When the second transition state in the aqueous cleavage of the Si-O bond of Si(OH)2-O in the ring Si(OH)2O(SiH2O) (a cluster model of strained SiO2) by two HF (3 further explicit waters, etchant at 1 mol/L, its parts already together, associative path; at this point: Si-O breaks and 3 H transfers) is calculated with B3LYP-D4/C-PCM, the Si-O bond distance (bond to the leaving group) is 1.968 Å and the imaginary frequency (absolute value) is 541 1/cm.
We ran B3LYP-D4/C-PCM on the transition state of the first step in aqueous-phase Si-O cleavage of the SiGe model compound Si(GeH₃)₃-OH by F⁻ (3 further explicit waters, etchant at 1 mol/L, associative path; at this point: Si-F forms) and found that its Si-O bond distance (bond to the leaving group) is 1.674 Å, its imaginary frequency (absolute value) is 98 1/cm, its r(Si–F, forming) is 2.175 Å and its ∠(forming bond, bond to LG) is 85 deg.